Computed values

## K2GeBr6 (No. 14)
PET-OMat-S (machine-learned potential) results
remark: without LO-TO splitting
highest Γ-point phonon frequency: 214 cm⁻¹